DFT results

## amorphous InGaZnO4 of low density (5.24 g/cm³), 8 non-hydroxyl O atoms (those within 4 Å of the defect) at interstitial H (charge -1; as a hydroxyl; nearest metals Zn at 2.4 Å, Zn at 2.5 Å, Zn at 2.6 Å, In at 3.1 Å and Ga at 3.3 Å)
r²SCAN results
remark: not checked against measurements; a learned potential made the glass; metals trap two of the electrons, and in HSE06 such forms are almost never as stable as charge +1; includes a lasting rearrangement of the glass; without the cell's charged background, about 0.2 eV higher per unit of positive charge
mean initial-state O 1s binding-energy shift (relative to the same atoms without the defect): -0.03 eV